{"formula": "an NbOI2-type monolayer of NbOBr2", "case": "at +4% strain along the metal-oxygen chain axis with the other axis held, relaxed from a polar start", "xc": "r2SCAN+rVV10", "remark": "not checked against measurements", "lattice constant along the metal-oxygen chain axis [Å]": 4.024, "lattice constant along the halogen-bridged axis [Å]": 6.999, "thickness between its outer atomic planes [Å]": 4.18, "metal dimerization (long minus short metal-metal distance across the halogen bridges) [Å]": 0.990, "in-plane 2D polarization [pC/m]": 226, "effective charge of a metal atom over its polar displacement [e]": 8.4}